Calculated properties

Task: estimate the rev-vdW-DF2 result for CHOH* on Mo(110) at an acac precoverage of 2.3 nm⁻² (1.75 nm² cell, acac: acetylacetonate) (remark: the layer has a lower arrangement that the search missed).
Answer: net Bader charge on the adsorbate -0.72 e, work function change on adsorption -0.06 eV and highest harmonic wavenumber of the adsorbate 3238 cm-1

Task: estimate the rev-vdW-DF2 result for SiH2I on Si-terminated tetragonal WSi2(112) with 6.4 preadsorbed Br atoms per nm² (simulation cell of 1.24 nm² in the surface plane) (remark: the surface itself rearranges; the layer rearranges into a higher form than its reference, and a lower one may exist; the layer has a lower arrangement that the search missed).
Answer: net Bader charge on the adsorbate 0.06 e, work function change on adsorption -0.09 eV and highest harmonic wavenumber of the adsorbate 2178 cm-1

Q: What does rev-vdW-DF2 give for SiH2 on Si-terminated Mo3Si(110) with 5.9 O atoms per nm² preadsorbed (simulation cell of 1.35 nm² in the surface plane) (remark: the layer rearranges into a higher form than its reference, and a lower one may exist)?
A: The net Bader charge on the adsorbate is -0.16 e, the work function change on adsorption is -0.11 eV and the highest harmonic wavenumber of the adsorbate is 2145 cm-1.

Task: estimate the rev-vdW-DF2 result for the cyclo-C(CC)CHCHCHCH adsorption structure on RuAl(110) with Al/Ru surface termination.
Answer: net Bader charge on the adsorbate -1.52 e, work function change on adsorption (one adsorbate per 1.01 nm²) -0.42 eV and highest harmonic wavenumber of the adsorbate 3100 cm-1

Task: estimate the rev-vdW-DF2 result for Rh(hfac)(CO)2 adsorbed on Rh(111) precovered with 11.4 Al per nm² (1.57 nm² cell, hfac: hexafluoroacetylacetonate) (remark: the surface itself rearranges; it may split as it lands; the layer has a lower arrangement that the search missed; the search may have missed a lower arrangement of the layer).
Answer: net Bader charge on the adsorbate -3.71 e, work function change on adsorption 0.36 eV and highest harmonic wavenumber of the adsorbate 3105 cm-1

Q: What does r²SCAN+rVV10 give for CO2 on the bare GaAs(110) surface (not dissociated, surface concentration 0.74E14 cm-2)?
A: The net Bader charge on the adsorbate is -0.05 e and the vacuum level shift on adsorption is -0.10 eV.

Q: What does rev-vdW-DF2 give for surface-bound CHCHC on silicon-terminated Mo5Si3(110)?
A: The net Bader charge on the adsorbate is -1.96 e, the work function change on adsorption (one adsorbate per 1.01 nm²) is -0.40 eV and the highest harmonic wavenumber of the adsorbate is 2998 cm-1.

Q: What does rev-vdW-DF2 give for Ru(Me-amd)2(CO)2 adsorbed on Ru(0001) precovered with 1.9 Me-amd per nm² (1.59 nm² cell, Me-amd: N,N'-dimethylacetamidinate)?
A: The net Bader charge on the adsorbate is -1.20 e, the work function change on adsorption is 0.06 eV and the highest harmonic wavenumber of the adsorbate is 3094 cm-1.

Q: What does rev-vdW-DF2 give for C2H5 adsorbed on silicon-terminated NiSi2(111) after deposition of 15.6 at./nm² of silicon (simulation cell of 1.15 nm² in the surface plane) (remark: the surface itself rearranges; the layer rearranges into a lower form than its reference)?
A: The net Bader charge on the adsorbate is -0.61 e, the work function change on adsorption is -0.52 eV and the highest harmonic wavenumber of the adsorbate is 2999 cm-1.

Task: estimate the r²SCAN+rVV10 result for BF3 on the bare In0.5Ga0.5As(110) surface (not dissociated, surface concentration 0.69E14 cm-2) (remark: the alloy is an ordered stand-in).
Answer: net Bader charge on the adsorbate -0.37 e and vacuum level shift on adsorption 0.34 eV

Task: estimate the rev-vdW-DF2 result for N(CH3)2 on Si-terminated NbSi2(10-12) with 5.9 C atoms per nm² preadsorbed (simulation cell of 1.53 nm² in the surface plane) (remark: the surface itself rearranges; the layer rearranges into a lower form than its reference; the search may have missed a lower arrangement of the layer; the layer is metastable).
Answer: net Bader charge on the adsorbate -0.70 e, work function change on adsorption -0.33 eV and highest harmonic wavenumber of the adsorbate 2999 cm-1

Q: What does r²SCAN+rVV10 give for MgCp2 adsorbed on aminated monoclinic HfO2(001), with 3.8 bridging NH2 and 3.8 bridging OH per nm² (not dissociated, surface concentration 0.95E14 cm-2) (remark: partly dissociated, with a bond stretched by over 18%; the surface is metastable, as it has a lower form)?
A: The net Bader charge on the adsorbate is 0.08 e and the vacuum level shift on adsorption is 0.77 eV.

Task: estimate the rev-vdW-DF2 result for OH on Si-terminated HfSi(210) (b < c < a setting).
Answer: net Bader charge on the adsorbate -0.61 e, work function change on adsorption (one adsorbate per 1.07 nm²) -0.10 eV and highest harmonic wavenumber of the adsorbate 3806 cm-1